## ordered GaP₀.₅As₀.₅ [#6], Pm order with 44% unlike pairs
SevenNet-l3i5 (machine-learned potential) results
total energy with respect to the Pm configuration with 56% unlike-atom pairs: 2.746 meV/atom